Calculated properties

[r²SCAN] BaHf(BO3)2 [R-3]: crystallographic density D_x = 5.53 g/cm3, decomposition energy (negative if stable) = -38 meV per atom, E_coh = 6.99 eV/atom
[PBE0] CuMn2Sn2O6(OH)4 [P21/c]: volume = 9.2 A^3/atom
[r²SCAN] InOsO4 [P21/c]: highest magnetic moment on any atom = 1.20 Bohr magnetons, magnetization = 0.00 T, energy of the lowest non-ferromagnetic order relative to the ferromagnetic state = -182 meV per magnetic atom
[HSE] LiSiBO4 [I-4]: calculated smallest direct band-gap energy E_g,dir = 9.06 eV, crystallographic density D_x = 2.76 g/cm3, decomposition energy (negative if stable) = -2 meV per atom
[r2SCAN+U] Li5Ni2O2F5 [I4/mmm]: highest magnetic moment on any atom = 1.66 Bohr magnetons, magnetization = 0.00 T, energy of the lowest non-ferromagnetic order relative to the ferromagnetic state = -80 meV per magnetic atom
[HSE] Ag5PTe4 [Cmc21]: calculated smallest direct band-gap energy E_g,dir = 0.76 eV
[r2SCAN+rVV10] Cs3Fe2Cl9 [P-3m1]: heat of formation = -1.75 eV/atom
[PBEsol, Reuss's bound at 300 K] MgCrO4 [Cmcm]: PBEsol Reuss bulk modulus K_R at room temperature = 58 GPa
[r²SCAN] Cs2ScTa3O10 [Cm]: volume = 16.4 A^3/atom
[optB86b-vdW] TmHCl2 [P63/mmc]: volume = 18.7 A^3/atom
[r²SCAN] Y2Ni3Zn14 [R-3m]: volume = 14.7 A^3/atom
[r2SCAN+U+rVV10] K2MnCl4 [Cmce]: crystallographic density D_x = 2.38 g/cm3, decomposition energy (negative if stable) = 18 meV per atom